DFT results

According to HSEsol, the Ca_Ga-Ti_Ga associate in beta-gallium oxide (in its lowest form at each charge) (remark: the supercell may bias an open shell's anisotropy; not checked against measurements) has a strain derivative of the defect formation energy, dE_f/dε, for biaxial tension in the (001) plane, q = +1, EF at the VBM of -212 meV/% and a ∂E_form/∂ε for [100] uniaxial loading with free lateral relaxation, tensile strain positive, charge +1, Fermi energy at the VBM of -34 meV/%.
At the hybrid DFT (HSE06) level, Cr on Ge's site in rutile GeO2 (P42/mnm) (in its lowest form at each charge) (remark: the supercell may bias an open shell's anisotropy; not checked against measurements) shows a strain derivative of the defect formation energy, dE_f/dε, for biaxial tension in the (001) plane, q = +1, EF at the VBM of 5 meV/% and a ∂E_form/∂ε for [100] uniaxial loading with free lateral relaxation, tensile strain positive, charge +1, Fermi energy at the VBM of 1 meV/%.
At the DFT (r2SCAN) level, the Ga_Hf-Ta_Hf associate in HZO (Pc, #7) (an ordered alloy, in its lowest form at each charge) (remark: the supercell may bias an open shell's anisotropy; not checked against measurements) shows a strain derivative of the defect formation energy, dE_f/dε, for biaxial tension in the (001) plane, q = -1, EF at the VBM of 30 meV/% and a ∂E_form/∂ε for [100] uniaxial loading with free lateral relaxation, tensile strain positive, charge -1, Fermi energy at the VBM of 11 meV/%.
At the DFT (r2SCAN) level, the Ca_Zr-N_O associate in baddeleyite (zirconia) (in its lowest form at each charge) (remark: the supercell may bias an open shell's anisotropy; not checked against measurements) shows a strain derivative of the defect formation energy, dE_f/dε, for biaxial tension in the (001) plane, q = +2, EF at the VBM of -102 meV/% and a ∂E_form/∂ε for [100] uniaxial loading with free lateral relaxation, tensile strain positive, charge +2, Fermi energy at the VBM of -117 meV/%.
According to DFT (r2SCAN), the Ge_Si-Mg_Si associate in quartz (silica) (P3₂21, #154) (in its lowest form at each charge) (remark: the supercell may bias an open shell's anisotropy; not checked against measurements) has a strain derivative of the defect formation energy, dE_f/dε, for biaxial tension in the (001) plane, q = -1, EF at the VBM of -90 meV/%, a dE_f/dε for uniaxial stress ∥ [100] (ε > 0 in tension, q = -1, EF = E_VBM, min. over orientations) of -57 meV/% and a maximum strain derivative of the defect formation energy over orientations, uniaxial tension along [100], charge state -1, Fermi level at the VBM of -2 meV/%.
At the DFT (r2SCAN) level, the N_O-Y_Ti associate in anatase titanium dioxide (in its lowest form at each charge) (remark: the supercell may bias an open shell's anisotropy; not checked against measurements) shows a strain derivative of the defect formation energy, dE_f/dε, for biaxial tension in the (001) plane, q = +1, EF at the VBM of -122 meV/%, a dE_f/dε for uniaxial stress ∥ [100] (ε > 0 in tension, q = +1, EF = E_VBM, min. over orientations) of -63 meV/% and a maximum strain derivative of the defect formation energy over orientations, uniaxial tension along [100], charge state +1, Fermi level at the VBM of -36 meV/%.
According to hybrid DFT (HSE06), the point defect Os_Sn in tetragonal rutile tin dioxide (in its lowest form at each charge) (remark: the supercell may bias an open shell's anisotropy; not checked against measurements) has a strain derivative of the defect formation energy, dE_f/dε, for biaxial tension in the (001) plane, q = +1, EF at the VBM of 74 meV/% and a ∂E_form/∂ε for [100] uniaxial loading with free lateral relaxation, tensile strain positive, charge +1, Fermi energy at the VBM of 16 meV/%.
At the hybrid DFT (HSE06) level, the Mg_Hf-Y_Hf associate in polar orthorhombic hafnium oxide (Pca2₁, #29) (in its lowest form at each charge) (remark: the supercell may bias an open shell's anisotropy; not checked against measurements) shows a strain derivative of the formation energy in charge state 0 under tensile biaxial strain in the (001) plane of -48 meV/% and a dE_f/dε (uniaxial stress ∥ [100], tensile ε > 0, q = 0) of 79 meV/%.
At the DFT (r2SCAN) level, the C_Al-Ga_Al associate in alpha-alumina (in its lowest form at each charge) (remark: the supercell may bias an open shell's anisotropy; not checked against measurements) shows a strain derivative of the defect formation energy, dE_f/dε, for biaxial tension in the (001) plane, q = +3, EF at the VBM of 125 meV/%, a dE_f/dε for uniaxial stress ∥ [100] (ε > 0 in tension, q = +3, EF = E_VBM, min. over orientations) of 36 meV/% and a maximum strain derivative of the defect formation energy over orientations, uniaxial tension along [100], charge state +3, Fermi level at the VBM of 54 meV/%.
According to DD-r2SCAN, the N_O-N_O associate in rhombohedral lanthanum aluminate (in its lowest form at each charge) (remark: rough, as the host's stress is far from linear; the supercell may bias an open shell's anisotropy; not checked against measurements) has a strain derivative of the defect formation energy, dE_f/dε, for biaxial tension in the (001) plane, q = +2, EF at the VBM of -261 meV/%, a dE_f/dε for uniaxial stress ∥ [100] (ε > 0 in tension, q = +2, EF = E_VBM, min. over orientations) of -79 meV/% and a maximum strain derivative of the defect formation energy over orientations, uniaxial tension along [100], charge state +2, Fermi level at the VBM of -34 meV/%.
At the DFT (r2SCAN) level, interstitial Fe in β-Si3N4 (P63/m) (in its lowest form at each charge) (remark: the supercell may bias an open shell's anisotropy; not checked against measurements) shows a strain derivative of the defect formation energy, dE_f/dε, for biaxial tension in the (001) plane, q = +1, EF at the VBM of -30 meV/% and a ∂E_form/∂ε for [100] uniaxial loading with free lateral relaxation, tensile strain positive, charge +1, Fermi energy at the VBM of -9 meV/%.
At the DD-r2SCAN level, the N_O-N_O associate in cubic scandium oxide (in its lowest form at each charge) (remark: the supercell may bias an open shell's anisotropy; not checked against measurements) shows a biaxial strain coefficient of the defect formation energy ((001) plane, tensile positive), lowest value over all orientations, charge state +1, Fermi energy at the valence-band edge of -124 meV/%, an upper bound over defect orientations of the formation energy change per unit tensile biaxial strain in the (001) plane, charge +1, Fermi level at VBM of 118 meV/%, a dE_f/dε for uniaxial stress ∥ [110] (ε > 0 in tension, q = +1, EF = E_VBM, min. over orientations) of -48 meV/% and a maximum strain derivative of the defect formation energy over orientations, uniaxial tension along [110], charge state +1, Fermi level at the VBM of 88 meV/%.
At the hybrid DFT (HSE06) level, a vacancy of F next to a vacancy of F in CaF2 (Fm-3m) (in its lowest form at each charge) (remark: the supercell may bias an open shell's anisotropy; not checked against measurements) shows a biaxial strain coefficient of the defect formation energy ((001) plane, tensile positive), lowest value over all orientations, charge state +1, Fermi energy at the valence-band edge of -13 meV/%, an upper bound over defect orientations of the formation energy change per unit tensile biaxial strain in the (001) plane, charge +1, Fermi level at VBM of -12 meV/%, a dE_f/dε for uniaxial stress ∥ [110] (ε > 0 in tension, q = +1, EF = E_VBM, min. over orientations) of -7 meV/% and a maximum strain derivative of the defect formation energy over orientations, uniaxial tension along [110], charge state +1, Fermi level at the VBM of 0 meV/%.
At the DFT (r2SCAN) level, the N_O-Si_In associate in c-indium oxide (in its lowest form at each charge) (remark: the supercell may bias an open shell's anisotropy; not checked against measurements) shows a biaxial strain coefficient of the defect formation energy ((001) plane, tensile positive), lowest value over all orientations, charge state +3, Fermi energy at the valence-band edge of -71 meV/%, an upper bound over defect orientations of the formation energy change per unit tensile biaxial strain in the (001) plane, charge +3, Fermi level at VBM of 108 meV/%, a dE_f/dε for uniaxial stress ∥ [110] (ε > 0 in tension, q = +3, EF = E_VBM, min. over orientations) of -67 meV/% and a maximum strain derivative of the defect formation energy over orientations, uniaxial tension along [110], charge state +3, Fermi level at the VBM of 66 meV/%.
According to DD-r2SCAN, the Si_Hf-Ti_Hf associate in zircon-type hafnium silicate (in its lowest form at each charge) (remark: the supercell may bias an open shell's anisotropy; not checked against measurements) has a strain derivative of the defect formation energy, dE_f/dε, for biaxial tension in the (001) plane, q = -1, EF at the VBM of 393 meV/%, a dE_f/dε for uniaxial stress ∥ [100] (ε > 0 in tension, q = -1, EF = E_VBM, min. over orientations) of 125 meV/% and a maximum strain derivative of the defect formation energy over orientations, uniaxial tension along [100], charge state -1, Fermi level at the VBM of 248 meV/%.
At the hybrid DFT (HSE06) level, the Sr_La-V_O associate in A-type lanthanum oxide (in its lowest form at each charge) (remark: the supercell may bias an open shell's anisotropy; not checked against measurements) shows a strain derivative of the formation energy in charge state 0 under tensile biaxial strain in the (001) plane of -95 meV/%, a lowest slope of formation energy vs. tensile strain among defect orientations, uniaxial stress along [100], charge 0 of -26 meV/% and a maximum ∂E_form/∂ε over orientations, uniaxial tension along [100] with lateral relaxation, charge state 0 of -11 meV/%.
According to DD-r2SCAN, the Ge_Y-N_O associate in cubic yttrium oxide (in its lowest form at each charge) (remark: the supercell may bias an open shell's anisotropy; not checked against measurements) has a biaxial strain coefficient of the defect formation energy ((001) plane, tensile positive), lowest value over all orientations, charge state +1, Fermi energy at the valence-band edge of 56 meV/%, an upper bound over defect orientations of the formation energy change per unit tensile biaxial strain in the (001) plane, charge +1, Fermi level at VBM of 121 meV/%, a dE_f/dε for uniaxial stress ∥ [110] (ε > 0 in tension, q = +1, EF = E_VBM, min. over orientations) of 2 meV/% and a maximum strain derivative of the defect formation energy over orientations, uniaxial tension along [110], charge state +1, Fermi level at the VBM of 67 meV/%.
According to hybrid DFT (HSE06), the point defect Rh_Mg in magnesium oxide (in its lowest form at each charge) (remark: the supercell may bias an open shell's anisotropy; not checked against measurements) has a strain derivative of the defect formation energy, dE_f/dε, for biaxial tension in the (001) plane, q = -1, EF at the VBM of -128 meV/% and a ∂E_form/∂ε for [110] uniaxial loading with free lateral relaxation, tensile strain positive, charge -1, Fermi energy at the VBM of -61 meV/%.